DFT results

Ba3Cr2O8 [R-3m]; PBE0; m_spin(Cr): 0.75 μ_B